First-principles data

oxygen vacancy close to the Si(001)–SiO2 interface in structural model 2, 0.2 Å deep in a-SiO2, measured from interface 1 by DFT-HSE06 (remark: one site in one model; shallow levels aren't counted) => most stable charge state over the full Si bandgap 0.00 e